Calculated properties

| Formula | Case | Theory | Remark | Result |
|---|---|---|---|---|
| OH-covered m-HfO₂(1̄11) (terminal hydroxyls: 2.3 nm⁻², bridging hydroxyls: 2.3 nm⁻²) | reaction [C4H9S]* + HfCl4 → Cl* + [C4H9S]HfCl3* at a full inhibitor layer of butanethiol (bound by BuSH + OH* → C4H9S* + H2O; 3.8 per nm²), lateral cell area 1.31 nm², under 10 Pa of gas | transition-state theory on HSE06-D3(BJ)//r2SCAN+rVV10 | not checked against measurements; from a constrained structure, not a true saddle; in the adsorbed product the ligand only bridges to the surface; the top may be a constrained point on the way into the layer; the top of the way in, as none of the reaction's own was located; with estimated vibrations | log10 of the reverse rate constant in s⁻¹ (250 °C) -1.8 |
| bare Ru(0001) | reaction Ru(tmm)(CO)3 → Ru(tmm)(CO)2* + CO* (Ru(tmm)(CO)3 = tricarbonyl(trimethylenemethane)ruthenium) at a full inhibitor layer of pinacolborane (bound by HBpin → BC6H12O2* + ½ H2; 2.5 per nm²), less one molecule per cell,, 1.57 nm² cell, gas at 10 Pa | transition-state theory on rev-vdW-DF2//r2SCAN+rVV10 | not checked against measurements; from a constrained structure, not a true saddle; with estimated vibrations | log10 of the reverse rate constant in s⁻¹ (250 °C) 11.1; log10 of the forward rate per site in s⁻¹, ignoring the reverse reaction (250 °C) 4.2 |
| bare W(110) | reaction [C4H9S]* + WCl5 → Cl* + [C4H9S]WCl4 at a full inhibitor layer of butanethiol (bound by BuSH → C4H9S* + ½ H2; 6.1 per nm²), 1.48 nm² cell, gas at 10 Pa | transition-state theory on rev-vdW-DF2//r2SCAN+rVV10 | not checked against measurements; a higher saddle may lie on the way; an inhibitor lifts off the surface, over an unknown barrier; from a constrained structure, not a true saddle; includes a rearrangement of the surface; the top may be a constrained point on the way into the layer; with estimated vibrations | log10 of the reverse rate constant in s⁻¹ (400 °C) 8.8; log10 of the reaction probability per collision (400 °C) -18.5 |
| bare amorphous Al2O3 | reaction Ru(tmm)(CO)3 → Ru(tmm)(CO)2* + CO (Ru(tmm)(CO)3 = tricarbonyl(trimethylenemethane)ruthenium), 1.11 nm² cell, gas at 10 Pa | transition-state theory on optB88-vdW//r2SCAN+rVV10 | r2SCAN+rVV10 missed its lab check on sticking probabilities; one patch of a glass that a learned potential made | log10 of the reverse rate constant in s⁻¹ (250 °C) 12.8; log10 of the reaction probability per collision (250 °C) -3.1 |
| clean TiN(100) surface | reaction Mo(CO)6 → Mo(CO)5* + CO* at a full inhibitor layer of pyridine (bound by pyridine → C5H4N* + ½ H2; 4.5 per nm²), less one molecule per cell,, lateral cell area 1.78 nm², under 10 Pa of gas | transition-state theory on r2SCAN+rVV10 | not checked against measurements; with estimated vibrations | log10 of the reverse rate constant in s⁻¹ (250 °C) 5.8 |